* HgZnSSe (No. 156), -1% biaxial strain in the (11-20) plane: vdW-DF-C09 volume 24.1 Å³/atom
* AgSbV<sub>2</sub>O<sub>6</sub> (No. 146): PBE density of states within about 0.2 eV of the Fermi level 0.636 states/eV per atom, spin polarisation near the Fermi level 100 %, largest spin moment on one atom 1.263 μB
* GeSi4C5 (I-4): PBE calculated smallest direct gap 2.079 eV
* beta-FeSe (No. 129): LDA (remark: doubtful) density of states within about 0.2 eV of the Fermi level 0.700 states/eV per atom, mean Fermi velocity 2.688 10⁵ m/s, Poisson's ratio (Hill average) 0.280